First-principles data

[r2SCAN molecular dynamics] BN, recoiling N atom, hexagonal BN structure, bonded to 3 B, 192-atom cell at 0 K, at r2SCAN+rVV10's lattice, kicked about 3° off [0001], 88° from pointing at a bonded neighbour, on a line that passes 0.2 Å from the B atom 3.2 Å ahead (remark: not checked against measurements; from the kinematics of one head-on collision with a free atom): threshold Xe ion energy for any lasting displacement damage = 89.3 eV, minimum incident electron energy to transfer the threshold displacement energy (any surviving defect) = 170 keV
[r2SCAN molecular dynamics] Sb2Te3, recoiling Te atom, tetradymite structure, bonded to 6 Sb, 140-atom cell at 0 K, at r2SCAN+rVV10's lattice, kicked about 3° off the line of one of its bonds, towards that neighbour, 3° from pointing at a bonded neighbour, 132° from the c axis, on a line that passes 0.2 Å from the Sb atom 3.2 Å ahead (remark: not checked against measurements; from the kinematics of one head-on collision with a free atom): threshold Xe ion energy for any lasting displacement damage = 8.69 eV, minimum incident electron energy to transfer the threshold displacement energy (any surviving defect) = 371 keV